Computed values

Al2CuAgSe4(103) surface (space group I-42m, no. 121), top layer half a plane of Ag, then Se by r2SCAN -> surface energy σ 0.43 J/m²
Sc4C3 (space group I-43d, no. 220), Sc vacancy defect by r²SCAN with HSE06 band edges -> transition level (3+/3−) above Ev 0.19 eV, transition level (3+/3−) below Ec 0.82 eV
V0.25Pd0.75F3 (space group C2/c), random alloy by r²SCAN+U -> alloy formation energy relative to the end members -6.9 meV/atom, Ω (regular solution model) -0.146 eV per shared site, density 4.81 g/cc, excess volume over the linear Vegard interpolation between end members 1.0 %
monoclinic HfO2 (space group P21/c), interstitial Ti by DD-RSH-CAM -> zero-phonon line energy E_ZPL for capture of a hole by the defect with charge +2 3.96 eV, relaxation energy for hole capture in charge state +2 1.02 eV, mean energy of the phonons coupled to hole capture by a centre of charge +2 63 meV, lower bound on the electron–phonon coupling strength (Huang–Rhys S) for hole capture at defect charge +2 16.2, classical hole capture barrier (q = +2) 2.13 eV, free-to-bound emission peak (radiative hole capture, initial q = +2) 2.94 eV
CoSc6Sb2(0001) surface (space group P-62m, no. 189), top layer Sc3Sb2, then Sc3Co and, on the other side, top layer Sc3Co, then Sc3Sb2 by r2SCAN -> average surface energy 1.27 J/m², mean tensile surface stress τ (in-plane average) 0.5 N/m
Ag2CaO4 (space group I41/a, no. 88), O vacancy defect by r²SCAN with HSE06 band edges -> unpaired-spin count for q = +2 0.00, unpaired-spin count for q = +1 1, unpaired-spin count for q = 0 0.00, unpaired-spin count for q = -1 1
Bi0.5Al3.5C3 (space group R-3m, no. 166), random-alloy phase by r2SCAN (remark: The cell didn't keep the structure that is given, since its atoms moved up to 0.9 Å from their sites, so its values are those of a distorted form) -> heat of formation 0.14 eV per atom
Bi0.7Lu1.3Sn2O7 (space group Fd-3m, no. 227), random-alloy phase by HSE06 -> calculated electronic band gap 4.49 eV
FeBa2O4(010) surface (space group P21/c, no. 14), top layer BaO, then BaO, from the bulk band edges by r²SCAN+U -> ionization potential (IP) 3.83 eV
Heusler AlHfPd2(100) surface, top layer 2 Pd, then HfAl by r2SCAN -> vacuum work function 4.53 eV
chalcopyrite SnBeAs2(101) surface, top layer As, then Sn, from the bulk band edges by HSE06 -> electron affinity χ 3.47 eV
Zn0.375Cd0.625S (space group P63mc, no. 186), random-alloy phase by r²SCAN+rVV10 -> alloy formation energy relative to the end members 14.7 meV/atom, Ω (regular solution model) 0.125 eV per shared site, density 4.63 g/cc, excess volume over the linear Vegard interpolation between end members -0.2 %
elemental silicon, complex of an interstitial Ni atom and a substitutional B atom by r2SCAN -> acceptor level (0/−) above Ev 0.17 eV
AlK3Cs6Sb4(0001) surface (space group P63/mmc, no. 194), top layer half a plane of Cs, then K3AlSb3, from the bulk band edges by r²SCAN+rVV10 -> ionization potential (IP) 2.16 eV
GaN0.031P0.969 (space group F-43m, no. 216), random-alloy phase by HSE06 -> bandgap calculated with spin–orbit coupling (SOC) 2.21 eV, calculated band gap bowing parameter 3.28 eV
indium monophosphide, complex of a P antisite on the In site and substitutional Mg on the In site by r2SCAN -> association energy (energy released on pairing) for (Mg_In-P_In) (q = +1) from Mg_In (q = -1) + P_In (q = +2) 0.58 eV, association energy (energy released on pairing) for (Mg_In-P_In) (q = 0) from Mg_In (q = -1) + P_In (q = +1) 0.36 eV, association energy (energy released on pairing) for (Mg_In-P_In) (q = -1) from Mg_In (q = -1) + P_In (q = 0) 0.14 eV
Mg0.5La0.5CoGe (space group P4/nmm, no. 129), random-alloy phase by r2SCAN -> mean first-shell distance R for La–Co pairs 3.01 angstrom, mean first-shell distance R for La–Ge pairs 3.15 angstrom, mean first-shell distance R for Mg–Co pairs 2.77 angstrom, mean first-shell distance R for Mg–Ge pairs 3.05 angstrom
Ca8AsP3I4 (space group R-3m, no. 166), As antisite on the P site by HSE06 -> donor level (+/0) above Ev 0.00 eV, donor level (+/0) below Ec 2.26 eV
BeHg4Se5 (space group I-4, no. 82), Hg antisite on the Se site, Wyckoff site 8g, x = 0.08, y = 0.82, z = 0.79 by r²SCAN+rVV10 with HSE06 band edges -> double donor level (2+/+) above Ev 0.61 eV, double donor level (2+/+) below Ec 0.01 eV, donor level (+/0) above Ev 0.62 eV, donor level (+/0) below Ec 0.00 eV
tetragonal silver gallium disulfide, S vacancy defect by DD-RSH-CAM -> transition level (2+/0) above Ev 1.17 eV, transition level (2+/0) below Ec 1.66 eV, acceptor level (0/−) above Ev 2.35 eV, acceptor level (0/−) below Ec 0.48 eV, double acceptor level (−/2−) above Ev 2.80 eV, double acceptor level (−/2−) below Ec 0.03 eV
Zr0.35W0.65S2 (space group R3m, no. 160), random-alloy phase by r²SCAN+rVV10 -> heat of formation -1.07 eV per atom
Ba6Ga5O (space group R-3c), (0001) surface, ending in half a plane of O over Ga by r2SCAN -> average surface stress (fxx + fyy)/2 (positive in tension) -0.1 N/m
Mo2Te3Se (space group Pm, no. 6) by r²SCAN+rVV10 -> bandgap calculated with spin–orbit coupling (SOC) 0.00 eV
bismuth oxytelluride (space group I4/mmm, no. 139), O vacancy (Vac_O) diffusion, ion charge: -2, path: the easiest by r²SCAN on a learned potential's paths -> migration energy ΔEm 0.26 eV